Formula  Symmetry  System  Functional  Remark  Result
4H-SiC  P63mc  Sc on Si's site next to interstitial F, in its lowest form at each charge  DFT (r2SCAN)  not checked against measurements  lowest principal value of the elastic dipole tensor for q = +1, EF = E_VBM (positive = expansive) 23.8 eV; elastic dipole tensor, middle principal component, q = +1, EF at VBM, positive if the defect expands the lattice 25.0 eV; maximum eigenvalue of the elastic dipole tensor Pij for q = +1 and EF = E_VBM (positive = expansive) 31.4 eV
α-alumina  No. 167  (C_O–Y_Al) defect complex, in its lowest form at each charge  hybrid DFT (HSE06)  the supercell may bias an open shell's anisotropy; not checked against measurements  lowest principal value of the elastic dipole tensor for q = -1, EF = E_VBM (positive = expansive) 20.2 eV; elastic dipole tensor, middle principal component, q = -1, EF at VBM, positive if the defect expands the lattice 37.3 eV; maximum eigenvalue of the elastic dipole tensor Pij for q = -1 and EF = E_VBM (positive = expansive) 40.7 eV
w-aluminum nitride  -  (Ca_Al–Si_Al) defect complex, in its lowest form at each charge  DD-r²SCAN  not checked against measurements  lowest eigenvalue of the elastic dipole tensor in charge state 0 (positive for lattice expansion) 8.4 eV; second-largest principal component of the elastic dipole tensor for charge state 0 (positive if the defect expands the lattice) 12.2 eV; maximum eigenvalue of the elastic dipole tensor Pij for q = 0 (positive = expansive) 15.7 eV
wurtzite gallium nitride  No. 186  (Mn_Ga–O_N) defect complex, in its lowest form at each charge  DD-r²SCAN  not checked against measurements  lowest eigenvalue of the elastic dipole tensor in charge state 0 (positive for lattice expansion) 4.5 eV; second-largest principal component of the elastic dipole tensor for charge state 0 (positive if the defect expands the lattice) 5.2 eV; maximum eigenvalue of the elastic dipole tensor Pij for q = 0 (positive = expansive) 5.9 eV
ordered Hf0.5Zr0.5O2  No. 7  (N_O–Ti_Hf) defect complex, an ordered alloy, in its lowest form at each charge  hybrid DFT (HSE06)  not checked against measurements  lowest principal value of the elastic dipole tensor for q = +3, EF = E_VBM (positive = expansive) -4.0 eV; elastic dipole tensor, middle principal component, q = +3, EF at VBM, positive if the defect expands the lattice 0.2 eV; maximum eigenvalue of the elastic dipole tensor Pij for q = +3 and EF = E_VBM (positive = expansive) 9.0 eV
monoclinic hafnium oxide  No. 14  (N_O–Y_Hf) defect complex, in its lowest form at each charge  DFT (r2SCAN)  not checked against measurements  lowest principal value of the elastic dipole tensor for q = +4, EF = E_VBM (positive = expansive) 12.2 eV; elastic dipole tensor, middle principal component, q = +4, EF at VBM, positive if the defect expands the lattice 27.1 eV; maximum eigenvalue of the elastic dipole tensor Pij for q = +4 and EF = E_VBM (positive = expansive) 29.3 eV
monoclinic zirconia  -  Mn_i center, in the lowest form on its migration path  hybrid DFT (HSE06)  a rival form or path lies close; the supercell may bias an open shell's anisotropy; not checked against measurements  lowest principal value of the elastic dipole tensor for q = +2, EF = E_VBM (positive = expansive) 3.8 eV; elastic dipole tensor, middle principal component, q = +2, EF at VBM, positive if the defect expands the lattice 10.5 eV; maximum eigenvalue of the elastic dipole tensor Pij for q = +2 and EF = E_VBM (positive = expansive) 14.4 eV